First-principles data

| compound | functional | remark | result |
|---|---|---|---|
| Σ11 (332)[1-10] symmetric tilt grain boundary in rock-salt TaC | r²SCAN | a lower structure may exist | r$_{void}$,max (void center to nearest nucleus) 2.06 Å |
| Σ9 (111)/(-1-15)[1-10] asymmetric tilt grain boundary in rock-salt MgO | r²SCAN | - | r$_{void}$,max (void center to nearest nucleus) 3.38 Å |
| asymmetric 41.0° grain boundary (1 -11 7)/(3 -3 1) (Σ57) in bcc Mo | r²SCAN | - | circumradius of the largest empty Delaunay sphere through the nuclei 2.18 Å |
| asymmetric 33.6° grain boundary (-2 -13 5)/(-3 -3 2) (Σ33) in bcc Ta | r²SCAN | a lower structure may exist | circumradius of the largest empty Delaunay sphere through the nuclei 2.16 Å |
| intrinsic stacking fault on (1 1 1) with displacement vector 1/6[1 1 -2] in fcc Rh | r²SCAN | - | circumradius of the largest empty Delaunay sphere through the nuclei 1.91 Å |
| Σ51 (551)[1-10] symmetric tilt grain boundary in rock-salt ZrN | r²SCAN | - | r$_{void}$,max (void center to nearest nucleus) 2.19 Å |
| asymmetric 50.1° grain boundary (2 -3 0)/(-2 8 -7) (Σ39) in bcc W | r²SCAN | - | circumradius of the largest empty Delaunay sphere through the nuclei 2.25 Å |
| asymmetric 40.5° grain boundary (5 -14 3)/(-5 -13 6) (Σ23) in fcc Au | r²SCAN | - | circumradius of the largest empty Delaunay sphere through the nuclei 2.41 Å |